Computed values

Crystal  Symmetry  Method  Input bandgap (HSE06+SOC) [eV]
Ba3CeTe7  Imm2  r²SCAN's bands fitted to HSE06's (with spin-orbit coupling)  0.80
LaAgOSe  P4/nmm  r²SCAN's bands fitted to HSE06's (with spin-orbit coupling)  2.06
K2GeP2  Ibam  r²SCAN's bands fitted to HSE06's (with spin-orbit coupling)  1.91
SrSbO2Cl  Cmcm  r²SCAN's bands fitted to HSE06's (with spin-orbit coupling)  4.23